Calculated properties

Task: estimate the CCSD(T)//ωB97X-D3(BJ) result for the gas-phase dissociative ionization e⁻ + Nb(NMe2) → Nb + NMe2⁺ (rearranged) + 2 e⁻ (remark: not checked against measurements).
Answer: thermochemical threshold energy at 0 K 9.30 eV

Task: estimate the B2GP-PLYP-D3(BJ)//ωB97X-D3(BJ) result for the electron-induced dipolar dissociation of gaseous TeH(NiPr₂) into H⁻ and Te(NiPr₂)⁺ (remark: not checked against measurements; a ground state's spin is unsure).
Answer: thermochemical threshold energy at 0 K 8.85 eV

Q: What does B2GP-PLYP-D3(BJ)//ωB97X-D3(BJ) give for the gas-phase dissociative electron attachment e⁻ + Pt(OH)(dmap) → Pt(dmap)⁻ (rearranged) + OH (dmap: 1-dimethylamino-2-propoxo) (remark: not checked against measurements)?
A: The thermochemical threshold energy at 0 K is 2.71 eV.

Q: What does CCSD(T)//ωB97X-D3(BJ) give for the dissociative attachment process e + TaF₄(OH) → F⁻ + TaF₃(OH) in the gas phase (remark: not checked against measurements)?
A: The thermochemical threshold energy at 0 K is 2.70 eV.

Q: What does CCSD(T)//ωB97X-D3(BJ) give for the gas-phase dissociative ionization e⁻ + MoCpF2 → MoF2 + Cp⁺ + 2 e⁻ (remark: not checked against measurements; a ground state's spin is unsure)?
A: The thermochemical threshold energy at 0 K is 12.06 eV.

Q: What does B2GP-PLYP-D3(BJ)//ωB97X-D3(BJ) give for the gas-phase dissociative ionization e⁻ + V(NMe2) → V + NMe2⁺ (rearranged) + 2 e⁻ (remark: not checked against measurements; a ground state's spin is unsure)?
A: The thermochemical threshold energy at 0 K is 8.54 eV.

Q: What does ωB97M-V//ωB97X-D3(BJ) give for the gas-phase dissociative ionization e⁻ + NbCl4(OiPr) → NbCl4 + OiPr⁺ (rearranged) + 2 e⁻ (remark: not checked against measurements)?
A: The thermochemical threshold energy at 0 K is 8.82 eV.

Task: estimate the ωB97M-V//ωB97X-D3(BJ) result for the gas-phase dissociative electron attachment e⁻ + PH(NEt2)2 → P(NEt2)2 + H⁻ (remark: not checked against measurements).
Answer: thermochemical threshold energy at 0 K 2.44 eV

Q: What does PBE0-D3(BJ)//ωB97X-D3(BJ) give for the gas-phase dissociative ionization e⁻ + YCl2(OSiMe3) → YCl2⁺ + OSiMe3 + 2 e⁻ (remark: not checked against measurements)?
A: The thermochemical threshold energy at 0 K is 12.21 eV.

Q: What does CCSD(T)//ωB97X-D3(BJ) give for the gas-phase ion-pair formation e⁻ + InH2(NMe2) → InH2⁻ + NMe2⁺ (rearranged) + e⁻ (remark: not checked against measurements)?
A: The thermochemical threshold energy at 0 K is 7.13 eV.

Task: estimate the CCSD(T)//ωB97X-D3(BJ) result for the gas-phase ion-pair formation e⁻ + Mo(NCMe)2 → Mo(NCMe)⁻ + MeCN⁺ + e⁻ (NCMe: acetonitrile) (remark: not checked against measurements; a ground state's spin is unsure).
Answer: thermochemical threshold energy at 0 K 13.26 eV

Task: estimate the PBE0-D3(BJ)//ωB97X-D3(BJ) result for the gas-phase ion-pair formation e⁻ + GeCl3(SMe) → GeCl3⁻ + SMe⁺ (rearranged) + e⁻ (remark: not checked against measurements).
Answer: thermochemical threshold energy at 0 K 7.24 eV

Task: estimate the CCSD(T)//ωB97X-D3(BJ) result for the gas-phase ion-pair formation e⁻ + AsMe2(NEtMe) → AsMe(NEtMe)⁺ + CH3⁻ + e⁻ (remark: not checked against measurements).
Answer: thermochemical threshold energy at 0 K 8.77 eV

Q: What does CCSD(T)//ωB97X-D3(BJ) give for the gas-phase electron-impact dissociative ionization e + WI₆ → WI₅⁺ + I + 2e (remark: not checked against measurements; some of this molecule's thresholds have a large triples correction; a ground state's spin is unsure; the neutral has a lower form)?
A: The thermochemical threshold energy at 0 K is 8.32 eV.

Task: estimate the CCSD(T)//ωB97X-D3(BJ) result for the gas-phase dissociative ionization e⁻ + SbPhCl2 → SbCl2 + Ph⁺ + 2 e⁻ (remark: not checked against measurements).
Answer: thermochemical threshold energy at 0 K 11.21 eV

Q: What does B2GP-PLYP-D3(BJ)//ωB97X-D3(BJ) give for the gas-phase dissociative ionization e⁻ + CrO2H(NMe2) → CrO2(NMe2)⁺ + H + 2 e⁻ (remark: not checked against measurements; the double hybrid and the other functionals disagree)?
A: The thermochemical threshold energy at 0 K is 14.31 eV.